Simulation summary

Task: estimate the PBEsol on HSE06 geometries result for the complex formed by a S-for-O substitution and an O vacancy defect (S_O–v_O) in B4 zinc monoxide (charge +1, spin 1/2, about Cs symmetry, nucleus: Zn with 3 O at 1.93 to 1.94 Å, 3.07 Å from the atom with the most spin, mean of 2 alike) (remark: this charge is never the stable one).
Answer: ⁶⁷Zn quadrupolar coupling constant C_Q 42.3 MHz and spin density integrated over the atom's Voronoi cell 0.137 electrons

Q: What does r2SCAN on HSE06 geometries give for the complex formed by Zn on the Ga site and an O vacancy defect (Zn_Ga–v_O) in InGaZnO₄ (indium gallium zinc oxide) (space group P2/m) (Ga and Zn ordered in rows, charge 0, spin 1/2, on the O site with 2 Ga and 2 Zn at a mean 1.99 Å, about Cs symmetry, nucleus: Zn with 4 O at 1.97 to 2.21 Å, with the most spin, mean of 2 alike) (remark: this charge is never the stable one)?
A: The ⁶⁷Zn quadrupolar coupling constant C_Q is 26.8 MHz and the spin density integrated over the atom's Voronoi cell is 0.202 electrons.